Calculated properties

| Compound | Symmetry | System | Theory | Result |
|---|---|---|---|---|
| AlVO4 | I41/amd | - | HSE06 hybrid DFT | calculated min. direct gap 4.623 eV; optical transition energy (median) 8.565 eV |
| Cd2ZnO2Cl2 | C2/m | - | PBEsol+D3(BJ) | calculated min. direct gap 1.585 eV |
| Na3TaF8 | C2/c | +1% biaxial strain in the (100) plane | HSE06 hybrid DFT | calculated min. direct gap 7.154 eV |
| C5H4N2O3Te2 | P-1 | - | HSE06+D3(BJ) | calculated min. direct gap 2.759 eV |
| In2HfCl6 | P-3m1 | - | DD-RSH-CAM | calculated min. direct gap 4.874 eV |
| HfZrSnS6 | R-3 | - | HSE06 hybrid DFT | calculated min. direct gap 1.820 eV |
| KAg3CdC6N6 | P312 | - | HSE06 hybrid DFT | calculated min. direct gap 3.482 eV |
| C12H10Cl2HgN2O4 | P-1 | -4.5% biaxial strain in the (001) plane | HSE06+D3 | calculated min. direct gap 3.701 eV |